Crystal; System; Method; Remark; Result
bare TiN(100) slab; "reaction [C5H4N]* + Hf(NMe2)4 → NMe2* + [C5H4N]Hf(NMe2)3* (Hf(NMe2)4 = tetrakis(dimethylamido)hafnium) at a full inhibitor layer of pyridine (bound by pyridine → C5H4N* + ½ H2; 4.5 per nm²), 1.78 nm² periodic slab model"; rev-vdW-DF2//r2SCAN+rVV10; "not checked against measurements; from a constrained structure, not a true saddle"; "transition-state energy relative to the separated reactants 5.43 eV; Ea from the adsorbed state 6.00 eV"
slab of Si(100)-(2×1) with each dimer atom capped by one H and 3.4 caps per nm² subsequently exchanged for Cl; recoil ejection of Cl from the surface, Cl recoil perpendicular to and away from the surface, outermost site, 1 Cl–Si surface bond, cell area 1.18 nm², 0 K; HSE06 on r2SCAN geometries; the same calculation in r2SCAN missed its lab check on differences between elements' cohesive energies; energy required to fully detach neutral Cl without re-optimisation of any atomic positions 4.12 eV